Computed values

At the r2SCAN level, an O atom (bonded to 3 Ga; 3.71 Å from the defect) at an O vacancy (charge +2; the missing O was bonded to 3 Ga; nearest metals Ga at 1.9 Å, Ga at 2.1 Å, Ga at 2.4 Å, Ga at 3.5 Å and Ga at 3.5 Å) in amorphous Ga2O3 (a-Ga2O3) (remark: such values missed their lab check; a learned potential made the glass) shows a quadrupole coupling C_Q of ¹⁷O of 5.61 MHz and a field-gradient asymmetry η of 0.05. At the r2SCAN level, an O atom (bonded to 3 Ga; 3.93 Å from the defect) at interstitial H (charge -1; as a hydroxyl; nearest metals Ga at 2.4 Å, Ga at 2.6 Å, Zn at 2.6 Å, Ga at 2.7 Å and Zn at 2.9 Å) in amorphous GaZnO_x (Ga/Zn = 5/1) (remark: such values missed their lab check; a learned potential made the glass; metals trap two of the electrons; includes a lasting rearrangement of the glass) shows a quadrupole coupling C_Q of ¹⁷O of 2.30 MHz and a field-gradient asymmetry η of 0.84.